Calculated properties

Formula  Space group  experiment  Theory  Formation energy per atom [eV per atom]
Al6La2PdSi4  R-3m, No. 166  -  r2SCAN meta-GGA  -0.5
Ca2Li3O6Pt  C2/m, No. 12  -  r2SCAN meta-GGA  -2.0
HfNbPtTi  P4mm, No. 99  -  r2SCAN meta-GGA  -0.6
FrLuMnSe3  Cmcm, No. 63  -  r2SCAN+rVV10  -1.6
La2AgIn2  C2/m  -  r2SCAN meta-GGA  -0.6
GeLa6Se5  C2/m, No. 12  -  r2SCAN+rVV10  -2.1
Co4Si3Zn  R3, No. 146  -  r2SCAN meta-GGA  -0.3
PuRhP  P63/mmc  -  r2SCAN meta-GGA  -1.2
Cr3Na3S8Ta  C2/m, No. 12  -  r2SCAN meta-GGA  -1.2
Ru6SnY12  Im-3, No. 204  -  r2SCAN meta-GGA  -0.3
CdP2  P21/c  -  r2SCAN meta-GGA  -0.2
BaV12S16  Cm  -  r2SCAN meta-GGA  -1.4
C4H20MnN2O10S2  P-1, No. 2  -  r2SCAN+U+rVV10  -0.8
Ba2InS5Tb  Cmc2_1, No. 36  -  r2SCAN+rVV10  -2.1
Cs4P2Se9  C2/c, No. 15  -  r2SCAN+rVV10  -0.8
BaSrCaWO6  F-43m  -  r2SCAN meta-GGA  -3.0
ZrS2  R-3m  ZrS2 (hexagonal, P-3m1): formation enthalpy -577.4 kJ/mol (298 K)  r2SCAN+rVV10  -1.8
La4PtSn3  Pmm2, No. 25  -  r2SCAN meta-GGA  -0.9
CrNi14Ti  P4/mmm, No. 123  -  r2SCAN meta-GGA  -0.1
As2Cl4F6  P4/n, No. 85  -  r2SCAN+rVV10  -1.7
LiO6Pu2Rb3  C2/m, No. 12  -  r2SCAN meta-GGA  -2.5
N2OZr2  P1, No. 1  -  r2SCAN meta-GGA  -2.4
Ba11Sb10  Immm, No. 71  -  r2SCAN+rVV10  -1.3
C6H2Br2ClF  P21/c  -  r2SCAN+rVV10  -0.1
AlTe2Tl  I4/mcm, No. 140  -  r2SCAN+rVV10  -0.6
C3In3Nb2Sc4  C2/c, No. 15  -  r2SCAN meta-GGA  -0.7
O3TiTl2  Pnma, No. 62  -  r2SCAN meta-GGA  -2.1
KLuP2S6  P-1, No. 2  -  r2SCAN meta-GGA  -1.1
Au2Pd9Y  P4/mmm, No. 123  -  r2SCAN meta-GGA  -0.3
Rb2CePa2Te6  C2/m  -  r2SCAN+rVV10  -1.3
CoSn4  P3121  -  r2SCAN meta-GGA  0.1
BaFe2O8P2  P1, No. 1  -  r2SCAN+U  -2.5